C14 Nb2Co3Si
functional: r2SCAN meta-GGA
shear modulus (VRH average): 127.6 GPa
Young's modulus E in the Hill approximation: 327.0 GPa
single-crystal elastic constant C11: 458.4 GPa
single-crystal elastic constant C12: 141.4 GPa
single-crystal elastic constant C13: 151.2 GPa
single-crystal elastic constant C33: 440.7 GPa

In2Ga3P3Sb2 in R3m
functional: PET-OMAD-S (machine-learned potential)
shear modulus (VRH average): 26.62 GPa
Young's modulus E in the Hill approximation: 69.11 GPa
single-crystal elastic constant C11: 92.61 GPa
single-crystal elastic constant C12: 38.05 GPa
single-crystal elastic constant C13: 33.85 GPa
single-crystal elastic constant C33: 118.0 GPa

YNb2Ru3 in P4/mmm, #123
functional: MACE-MPA-0 (machine-learned potential)
shear modulus (VRH average): 52.18 GPa
Young's modulus E in the Hill approximation: 140.8 GPa
single-crystal elastic constant C11: 244.5 GPa
single-crystal elastic constant C12: 120.6 GPa
single-crystal elastic constant C13: 114.0 GPa
single-crystal elastic constant C33: 218.2 GPa

SrAg3Ga in I4mm, #107
functional: MACE-MPA-0 (machine-learned potential)
remark: doubtful: it relaxed to a cell whose proportions differ from the given one's by over 8%
shear modulus (VRH average): 10.62 GPa
Young's modulus E in the Hill approximation: 29.54 GPa
single-crystal elastic constant C11: 63.55 GPa
single-crystal elastic constant C12: 25.97 GPa
single-crystal elastic constant C13: 44.60 GPa
single-crystal elastic constant C33: 53.88 GPa

Hf2GaSi2 in Immm, #71
functional: PET-OMat-S (machine-learned potential)
shear modulus (VRH average): 73.96 GPa
Young's modulus E in the Hill approximation: 185.7 GPa
ν (Hill average): 0.256
polycrystalline longitudinal elastic wave velocity vl: 4.912 km/s
polycrystalline transverse sound velocity: 2.814 km/s
Debye temperature ΘD from the average sound velocity: 360.8 K

ordered ZnSe0.125Te0.875 in Pmm2, #25
functional: PET-OMat-S (machine-learned potential)
shear modulus (VRH average): 20.85 GPa
Young's modulus E in the Hill approximation: 54.00 GPa
ν (Hill average): 0.295
polycrystalline longitudinal elastic wave velocity vl: 3.646 km/s
polycrystalline transverse sound velocity: 1.967 km/s
Debye temperature ΘD from the average sound velocity: 213.3 K

Pb3CdSe4 in I4/mmm, #139
functional: GFN1-xTB (tight binding)
shear modulus (VRH average): 29.47 GPa
Young's modulus E in the Hill approximation: 78.59 GPa
single-crystal elastic constant C11: 200.0 GPa
single-crystal elastic constant C12: -0.92 GPa
single-crystal elastic constant C13: 41.66 GPa
single-crystal elastic constant C33: 142.7 GPa

Ag2TeI6 in R-3
functional: PET-MAD-S 1.6+D3(BJ) (machine-learned potential)
shear modulus (VRH average): 9.54 GPa
Young's modulus E in the Hill approximation: 24.28 GPa
single-crystal elastic constant C11: 33.17 GPa
single-crystal elastic constant C12: 12.87 GPa
single-crystal elastic constant C13: 10.06 GPa
single-crystal elastic constant C33: 28.58 GPa

MnCd2 in P4/mmm, #123
functional: PET-OMat-S (machine-learned potential)
remark: not the ground state
shear modulus (VRH average): 23.05 GPa
Young's modulus E in the Hill approximation: 59.14 GPa
single-crystal elastic constant C11: 84.53 GPa
single-crystal elastic constant C12: 7.03 GPa
single-crystal elastic constant C13: 35.81 GPa
single-crystal elastic constant C33: 93.12 GPa

MnCo2Ni5 in Cmmm, #65
functional: MEAM (force field)
shear modulus (VRH average): 82.85 GPa
Young's modulus E in the Hill approximation: 216.9 GPa
ν (Hill average): 0.309
polycrystalline longitudinal elastic wave velocity vl: 5.872 km/s
polycrystalline transverse sound velocity: 3.086 km/s
Debye temperature ΘD from the average sound velocity: 460.2 K

TiW2Ga3 in Cmmm, #65
functional: MACE-MPA-0 (machine-learned potential)
shear modulus (VRH average): 43.98 GPa
Young's modulus E in the Hill approximation: 122.0 GPa
ν (Hill average): 0.387
polycrystalline longitudinal elastic wave velocity vl: 4.638 km/s
polycrystalline transverse sound velocity: 1.995 km/s
Debye temperature ΘD from the average sound velocity: 268.3 K

C6At6 in P21/c
functional: r2SCAN+D3(BJ)
shear modulus (VRH average): 10.03 GPa
Young's modulus E in the Hill approximation: 25.49 GPa
ν (Hill average): 0.270
polycrystalline longitudinal elastic wave velocity vl: 2.154 km/s
polycrystalline transverse sound velocity: 1.208 km/s

Zr2Ti2Ge3 in C2/m, #12
functional: PET-OMat-S (machine-learned potential)
shear modulus (VRH average): 19.56 GPa
Young's modulus E in the Hill approximation: 52.26 GPa
ν (Hill average): 0.336
polycrystalline longitudinal elastic wave velocity vl: 3.693 km/s
polycrystalline transverse sound velocity: 1.835 km/s
Debye temperature ΘD from the average sound velocity: 224.9 K

ScNi3Ga2 in P63/mmc
functional: PET-OMat-S (machine-learned potential)
shear modulus (VRH average): 58.11 GPa
Young's modulus E in the Hill approximation: 152.2 GPa
single-crystal elastic constant C11: 236.9 GPa
single-crystal elastic constant C12: 114.9 GPa
single-crystal elastic constant C13: 82.14 GPa
single-crystal elastic constant C33: 184.0 GPa

Al6C3N2 in R-3m, #166
functional: GGA-PBEsol
shear modulus (VRH average): 105.2 GPa
Young's modulus E in the Hill approximation: 262.0 GPa
single-crystal elastic constant C11: 318.5 GPa
single-crystal elastic constant C12: 130.1 GPa
single-crystal elastic constant C13: 63.69 GPa
single-crystal elastic constant C33: 387.3 GPa

ordered LiSn0.5Ge0.5S2 in Cm, #8
functional: PET-OMat-S (machine-learned potential)
shear modulus (VRH average): 16.16 GPa
Young's modulus E in the Hill approximation: 40.58 GPa
ν (Hill average): 0.256
polycrystalline longitudinal elastic wave velocity vl: 3.956 km/s
polycrystalline transverse sound velocity: 2.267 km/s
Debye temperature ΘD from the average sound velocity: 267.5 K

Zr3SiP in Cmcm
functional: PET-OMat-S (machine-learned potential)
shear modulus (VRH average): 36.76 GPa
Young's modulus E in the Hill approximation: 99.22 GPa
ν (Hill average): 0.350
polycrystalline longitudinal elastic wave velocity vl: 5.345 km/s
polycrystalline transverse sound velocity: 2.569 km/s
Debye temperature ΘD from the average sound velocity: 317.6 K

RhAgCu6 in Pmm2, #25
functional: PET-OMat-S (machine-learned potential)
shear modulus (VRH average): 43.68 GPa
Young's modulus E in the Hill approximation: 118.9 GPa
Γ-point frequency of the computational cell's topmost phonon branch: 249.4 cm⁻¹
ν (Hill average): 0.361
polycrystalline longitudinal elastic wave velocity vl: 4.609 km/s
polycrystalline transverse sound velocity: 2.146 km/s

NaNCO in Cmcm, #63
functional: r2SCAN+rVV10
shear modulus (VRH average): 13.08 GPa
Young's modulus E in the Hill approximation: 34.64 GPa
ν (Hill average): 0.324
polycrystalline longitudinal elastic wave velocity vl: 5.067 km/s
polycrystalline transverse sound velocity: 2.584 km/s

VMo2Si3C6 in P3m1, #156
functional: PET-OMat-S (machine-learned potential)
shear modulus (VRH average): 72.11 GPa
Young's modulus E in the Hill approximation: 193.1 GPa
single-crystal elastic constant C11: 303.5 GPa
single-crystal elastic constant C12: 125.2 GPa
single-crystal elastic constant C13: 138.1 GPa
single-crystal elastic constant C33: 410.6 GPa

CdGa2GeAs4 in I-42m, on the lattice of CdGa2SnAs4
functional: PET-OMat-S+D3(BJ) (machine-learned potential)
shear modulus (VRH average): 28.97 GPa
Young's modulus E in the Hill approximation: 71.93 GPa
single-crystal elastic constant C11: 72.55 GPa
single-crystal elastic constant C12: 35.66 GPa
single-crystal elastic constant C13: 32.10 GPa
single-crystal elastic constant C33: 72.53 GPa

Ba3Mg2Cu2Bi4 in P-3m1
functional: r2SCAN meta-GGA
shear modulus (VRH average): 26.39 GPa
Young's modulus E in the Hill approximation: 64.78 GPa
single-crystal elastic constant C11: 80.07 GPa
single-crystal elastic constant C12: 25.78 GPa
single-crystal elastic constant C13: 21.01 GPa

LaBi2 in Cmmm, #65
functional: SevenNet-l3i5 (machine-learned potential)
shear modulus (VRH average): 14.75 GPa
Young's modulus E in the Hill approximation: 40.35 GPa
relative total energy (Cmcm phase taken as zero): 14.62 meV per atom
ν (Hill average): 0.368
polycrystalline longitudinal elastic wave velocity vl: 2.732 km/s
polycrystalline transverse sound velocity: 1.248 km/s

Li2SnF6 in R3
functional: GGA-PBEsol
shear modulus (VRH average): 20.40 GPa
Young's modulus E in the Hill approximation: 51.11 GPa
single-crystal elastic constant C11: 73.38 GPa
single-crystal elastic constant C12: 25.58 GPa
single-crystal elastic constant C13: 15.73 GPa